KAsTe3 in Immm by DFT-r2SCAN → average DOS within approximately ±0.2 eV of the Fermi level 0.447 states/eV per atom
Al₄Co₂NbTa in P-4m2 by DFT-PBEsol → average DOS within approximately ±0.2 eV of the Fermi level 0.566 states/eV per atom, Voigt–Reuss–Hill shear modulus 58.73 GPa, Young's modulus E in the Hill approximation 154.0 GPa, C11 187.5 GPa, C12 134.9 GPa, C13 100.3 GPa
ZrGa2-type Al₂Ti, under 4.5 GPa by DFT-HSE06 → average DOS within approximately ±0.2 eV of the Fermi level 0.285 states/eV per atom
Au₃Cu in I4/mmm by DFT-HSE06 → average DOS within approximately ±0.2 eV of the Fermi level 0.213 states/eV per atom, average band velocity magnitude at EF 14.17 10⁵ m/s, Voigt–Reuss–Hill shear modulus 24.70 GPa, Young's modulus E in the Hill approximation 70.05 GPa, relative energy vs. the Pm-3m polymorph 5.33 meV per atom, Poisson's ratio (Hill) 0.418
MnPSrZn in P4/nmm by HISS → average DOS within approximately ±0.2 eV of the Fermi level 0.324 states/eV per atom, spin polarization around the Fermi energy -39.56 %, highest spin moment of any atom 4.418 Bohr magnetons
Ru2Co3Ni2 in R3m by DFT-r2SCAN (remark: not the ground state) → average DOS within approximately ±0.2 eV of the Fermi level 1.101 states/eV per atom, spin polarization around the Fermi energy -32.37 %, highest spin moment of any atom 2.051 Bohr magnetons
SbSn₃ in I-42d by DFT-HSE06 → average DOS within approximately ±0.2 eV of the Fermi level 0.482 states/eV per atom
MnSe₂ in R-3m by rev-vdW-DF2 → average DOS within approximately ±0.2 eV of the Fermi level 0.570 states/eV per atom, spin polarization around the Fermi energy -28.38 %, highest spin moment of any atom 2.750 Bohr magnetons; vs experiment: MnSe2 (cubic, Pa-3): ordered moment 5 μB (for Mn, 4.2 K)
LaNi in Cmcm, -2% (001) biaxial strain by DFT-PBEsol → average DOS within approximately ±0.2 eV of the Fermi level 0.802 states/eV per atom, average band velocity magnitude at EF 4.096 10⁵ m/s, total energy per atom referenced to zero strain 3.015 meV per atom, mean in-plane stress σ∥ (positive = tensile) -1.078 GPa
CoGa₄IrSc₂ in Amm2 by WC → average DOS within approximately ±0.2 eV of the Fermi level 0.692 states/eV per atom
CoGeNi₃Si₃ in R3 by DFT-r2SCAN → average DOS within approximately ±0.2 eV of the Fermi level 0.311 states/eV per atom
CoCsCuS₂ in I-4m2 by DFT-r2SCAN → average DOS within approximately ±0.2 eV of the Fermi level 0.624 states/eV per atom, spin polarization around the Fermi energy -99.65 %, highest spin moment of any atom 2.217 Bohr magnetons
Ba2Pt2Pd2As3 in I-4m2, on the lattice of Ba2Pt2Pd2P3 by DFT-HSE06 (remark: doubtful) → average DOS within approximately ±0.2 eV of the Fermi level 0.266 states/eV per atom
CoCu2 in P-3m1, +3% biaxial strain in the (0001) plane by DFT-PBEsol → average DOS within approximately ±0.2 eV of the Fermi level 0.826 states/eV per atom, average band velocity magnitude at EF 3.751 10⁵ m/s, spin polarization around the Fermi energy -58.67 %, highest spin moment of any atom 1.555 Bohr magnetons, magneto-crystalline anisotropy energy per atom (positive values indicate an easy axis) 0.028 meV per atom, magnetocrystalline anisotropy energy density (positive for an easy axis) 0.390 MJ/m³
CaIrPtSc in Amm2 by vdW-DF-C09 (remark: doubtful) → average DOS within approximately ±0.2 eV of the Fermi level 0.399 states/eV per atom, average band velocity magnitude at EF 5.051 10⁵ m/s
LuN2 in Fm-3m, on the lattice of NpN2 by DFT-PBEsol → average DOS within approximately ±0.2 eV of the Fermi level 1.217 states/eV per atom, average band velocity magnitude at EF 3.655 10⁵ m/s, C12 307.1 GPa, C44 55.76 GPa